DFT results

At the r²SCAN+rVV10 level, a loss peak (mostly the O-H stretch of OH bonded to Si; the lower in wavenumber of 2 such) in the infrared difference spectrum (after less before, reacting groups only, field normal to the surface, 20 cm-1 line width) of the step O-H* + SiMe3(OEt) → O-SiMe2(OEt)* + CH4 on a-SiO2 with 4.1 surface OH sites per nm² (A_cell = 1.5 nm²) (remark: such values missed their lab check in r2SCAN+rVV10; one small patch, and a learned potential made the glass; the product may have lower forms) shows a harmonic frequency of 3833 cm⁻¹.